Calculated properties

Crystal & Space group & System & Theory & Ionisation energy [eV] \\
\hline
(1 0 -2)-oriented monoclinic Cu5GeO4 surface & P2_1/c & - & r2SCAN & 5.43 \\
Ge2Te3 & C2/m & (001) surface & r²SCAN+rVV10 & 5.40 \\
(0001)-oriented beta-BrNZr surface & - & - & r²SCAN+D4 & 6.50 \\
(1 1 0)-oriented orthorhombic Cd2HgSeTe2 surface & Cmc2_1 & - & r²SCAN+rVV10 & 5.61 \\
(1 0 1)-oriented tetragonal AgF4La surface & P4/mmm & - & r2SCAN & 6.25 \\
BaPbO3 & Imma & (121) surface & r2SCAN & 6.20 \\
(10-14)-oriented rhombohedral MgN2Zr surface & R-3m & - & r2SCAN & 4.19 \\
(0001)-oriented tysonite-type BiF3 surface & - & - & r2SCAN & 8.61 \\